Computed values

| formula | case | functional | remark | reaction energy from separated reactants to separated products [eV] |
|---|---|---|---|---|
| near-interface Si dangling bond with three Si back-bonds at SiO2/Si(001) | 0.7 Å into the Si from interface 2, total charge 0, reaction: Si• + H2 → Si-H + H | LC-ωPBE | one path at one site in one model; an end point may not be fully relaxed; the same calculation in HSE06 missed its lab check | 0.98 |